Computed values

Crystal & Space group & Functional & B$_0$ [GPa] \\
\hline
monoclinic Li$_5$AuO$_4$ & C2/m & r2SCAN meta-GGA & 86 \\
Sr2Ca6PtAg & Fm-3m & r2SCAN meta-GGA & 24 \\